DFT results

WC predicts that a 2D sheet of ordered MoSe₀.₅Te₁.₅ (+1% uniaxial strain along the shortest lattice vector) (remark: doubtful) has an ionization energy of 5.1 eV.